Simulation summary

1. SnZnAsSb in Cc: HSE06 hybrid DFT calculated direct band gap 0.428 eV, orientationally averaged effective hole mass (harmonic average) 0.062 m_e
2. caesium tellurite (Cs2TeO3) in P321: DD-r2SCANH calculated direct band gap 6.551 eV
3. half-Heusler lithium zinc arsenide in F-43m: DFT (PBEsol) calculated direct band gap 0.681 eV [observed: band gap 1.51 eV]
4. Cd2PbS2Se in Cmc2_1: DFT (PBEsol) calculated direct band gap 2.052 eV
5. ordered SrS0.5Te0.5 in P4/nmm: HSE06 hybrid DFT calculated direct band gap 2.790 eV
6. 1T-hafnium(IV) sulfide, at 6 GPa: LMBJ calculated direct band gap 2.226 eV
7. 4H-Ge in P63/mmc: r2SCAN0 calculated direct band gap 1.375 eV
8. Zn2BeTe3 in Imm2: HSE06 hybrid DFT calculated direct band gap 2.845 eV
9. HgYCsBr6 in P312, at 2 GPa: evGW@r2SCAN calculated direct band gap 4.597 eV
10. Ti3GeO8 in Pmmm, in the Sn3GeO8 lattice: r2SCANh calculated direct band gap 2.163 eV
11. AlInAg2Te2Se2 in P1: r2SCAN50 calculated direct band gap 3.955 eV
12. ordered MgS0.5Se0.5 in R-3m, at 2.5 GPa: HSE06 hybrid DFT calculated direct band gap 3.807 eV
13. sodium aluminum dioxide (NaAlO2) in I-42d: HSE06 hybrid DFT calculated direct band gap 6.012 eV
14. Cs3ClBr2 in P-3m1: vdW-DF3-opt2 calculated direct band gap 4.275 eV
15. MgCs2GeCl6 in Fm-3m, in the Cs2CdGeCl6 lattice: r2SCAN meta-GGA calculated direct band gap 3.808 eV
16. CsKBe2Br6 in Cm, +1.5% biaxial strain in the (100) plane: MN12-SX calculated direct band gap 4.838 eV